DFT results

r2SCAN+rVV10 run on a single Sn adatom at a close-packed step of Cu(100) finished: distance to the nearest Cu atom at the step's foot = 2.62 Å, q_Bader at the step foot = 0.26 e, absolute value of the Hirshfeld magnetic moment at the step's foot = 0.00 μ_B